First-principles data

We ran r2SCAN+rVV10 on OsSbS (Pbca, #61) and found that its bulk modulus is 170 GPa.
We ran DFT-r2SCAN on NaDyMgSe3 (P21/c) (remark: 4f levels left out) and found that its calculated energy band gap is 2.36 eV.